## LaPdBi2 (P4/nmm), (101) surface, 8.4 Å film
r2SCAN results
near-Fermi-level density of states (DOS, window half-width ≈ 0.2 eV): 0.623 states/eV per atom

## UGe3 (Pm-3m)
HSE06 results
near-Fermi-level density of states (DOS, window half-width ≈ 0.2 eV): 0.629 states/eV per atom
mean Fermi velocity ⟨vF⟩: 4.523 10⁵ m/s

## La₂GaTe(001) slab (Cmcm), 4.4 Å thin film
PBEsol results
near-Fermi-level density of states (DOS, window half-width ≈ 0.2 eV): 0.838 states/eV per atom

## Fe₂Co₄CGe₂, (101)-cut slab, t_film ≈ 12 Å, surface ∥ parent {111}_cubic, outermost Co → Rh
HSE06 results
theoretical band gap Eg: 0.00 eV

## Zr₂Se(112̄0) slab (P6₃/mmc), 6.9 Å thin film
r2SCAN results
mean nearest-neighbour distance: 2.709 Å
height difference between the highest and lowest nuclei in the film: 5.843 Å
smallest interatomic separation: 2.675 Å

## Ti₂Ni(101) slab (I4/mmm), 14.2 Å thin film
LDA results
theoretical band gap Eg: 0.00 eV

## NiYb(010) slab (Pnma), 5.8 Å thin film
PBEsol results
ionization energy: 3.27 eV

## Ta₄Cr, (100)-cut slab, ≈7-Å-thick layer, film plane {210} in the underlying cubic frame
WC results
near-Fermi-level density of states (DOS, window half-width ≈ 0.2 eV): 1.166 states/eV per atom

## Mg₃Pb₄Se₇(110) slab (C2/m), 8.0 Å thin film
HSE12 results
ionization energy: 5.58 eV

## Pt₆Ni₅Al (C2/m)
EAM (force field) results
lowest ω_opt(Γ) (< 0 if imaginary): 55.42 cm⁻¹

## BaAuZn₂Ga (I4mm)
WC results
near-Fermi-level density of states (DOS, window half-width ≈ 0.4 eV): 0.500 states/eV per atom

## Sr₂Au₂Ge₃ (P2₁/m)
r2SCAN results
near-Fermi-level density of states (DOS, window half-width ≈ 0.4 eV): 0.310 states/eV per atom

## Pt₃Ge₂ (Cmcm), Ta_{Ge} (7-fold site), 1 out of 12
LDA results
remark: doubtful: it includes the strain energy of another functional's geometry
energy of substitution: 0.72 eV

## Pd₅Se(100) slab (C2/m), 15.4 Å thin film
optB86b-vdW results
work function: 5.24 eV

## MgZn3SeTe3 (Pmm2)
PBEsol0 results
theoretical largest energy gap near the Fermi level: 2.718 eV
theoretical HOMO-LUMO gap: 2.718 eV

## Ga2Al3AsSb4 (Cm)
sX-LDA results
theoretical Eg (direct): 0.799 eV

## Sc₂Ti₂BiSb (I4mm), Sb_{Ti}⁰, calculated in a cell of 30 atoms
r2SCAN results
near-Fermi-level density of states (DOS, window half-width ≈ 0.4 eV): 0.929 states/eV per atom

## Ti₂NbCo(110) slab (P4/mmm), 8.5 Å thin film
LDA results
work function: 4.33 eV

## LiH₂N (C2/c), 2D slab, 3-layer stack
HSE06+D3 results
theoretical band gap Eg: 4.10 eV

## Ag₂La₄HgSn (Pmmm), As_{Sn}, 1 out of 4
PBEsol results
energy of substitution: -0.89 eV

## rutile vanadium dioxide(001) slab (P4₂/mnm), 5.6 Å thin film
LDA results
magnetic moment per atom: 0.33 Bohr magnetons per atom

## PtPd5Ag4 (P4/mmm), neutral Pt-on-Ag antisite (site 2 of 2), 40-atom cell, from the pure elements
PBEsol results
E_f: 0.09 eV

## UOS (uranium oxysulfide) (P4/nmm), (100) surface, 3.7 Å thin film
PBEsol+SOC results
remark: doubtful: differences from other cells or methods may come from unequal k-meshes, smearings or other settings
near-Fermi-level density of states (DOS, window half-width ≈ 0.2 eV): 1.703 states/eV per atom
highest spin moment of any atom: 1.620 μ_B
maximum on-site orbital magnetic moment (absolute value): 2.253 μ_B

## BaFeO3 (Pm-3m), Eu substituting for Ba, 1 in 7
HSE06 results
near-Fermi-level density of states (DOS, window half-width ≈ 0.4 eV): 0.085 states/eV per atom
electron spin polarization in an energy window around EF: 99.95 %
total magnetization of the cell: 35 μ_B
highest spin moment of any atom: 6.024 μ_B